Computed values

Formula & Space group & Case & Functional & Remark & Result \\
\hline
Ba$_{2}$Ru$_{3}$Ga$_{8}$ intermetallic & C2/m, monoclinic & - & SCAN & - & density ρ 6.67 g/cm³; DOS at the Fermi level 0.21 per eV per atom \\
lithium strontium aluminum oxide Li$_{3}$SrAlO$_{4}$ & P$\bar{1}$, triclinic & - & r²SCAN & - & bulk modulus B$_{0}$ 92 GPa \\
TlCu$_{2}$SiSe$_{4}$ & I$\bar{4}$2m, tetragonal & - & r²SCAN+rVV10 & metallic, and in good metals electrons carry most of the heat & Debye velocity v$_{D}$ 1.66 km s⁻¹; maximum speed of sound in any direction 3.82 km s⁻¹; lowest elastic wave velocity along any direction 0.98 km s⁻¹; polycrystalline acoustic impedance 20.2 MRayl; minimum lattice thermal conductivity at room temperature (Cahill model) 0.42 W/m·K \\
calcium magnesium nickel oxide CaMg$_{7}$Ni$_{2}$O$_{10}$ & C2/m, monoclinic & - & r²SCAN+U+rVV10 & - & hole effective mass in the lightest direction 2.29 m0; largest principal effective mass of holes 4.21 m0; abs(E$_{v}$↑ − E$_{v}$↓) 0.00 eV; energy separation between the highest and second-highest valence bands at the VBM k-point 0.14 eV \\
CsSeS & P$\bar{1}$, triclinic & - & LDA & - & density ρ 4.20 g/cm³; energy relative to competing phases 51 meV atom⁻¹ \\
strontium magnesium oxide SrMgO$_{2}$ & Pnma, orthorhombic & (100) face & r²SCAN & - & surface formation energy 1.17 J/m² \\
ordered BeTe$_{0.25}$Se$_{0.75}$ & P3m1, trigonal & - & HSE06 with spin-orbit coupling & - & E$_{g}$,dir − E$_{g}$ (HSE06+SOC) 0.51 eV; HSE06 band gap reduction due to spin-orbit coupling 0.31 eV \\
Ag$_{7}$Au$_{2}$ intermetallic & P$\bar{3}$1m, trigonal & (0001) face & the study of adsorption in HSE06+D4 (starting from r²SCAN's structures) & - & energy of adsorption of OH from the D4-corrected HSE06 hybrid functional 0.47 eV; energy of adsorption of oxygen from D4-corrected HSE06 2.56 eV; HSE06-D4 adsorption energy of O relative to that of OH 2.09 eV \\